r²SCAN predicts that TlAgMnSnCl6 [R3] has a net spin moment of 0.50 μB/atom. SOGGA predicts that MoSeTaTe3 [P3m1] has a net spin moment of 0.00 μB/atom.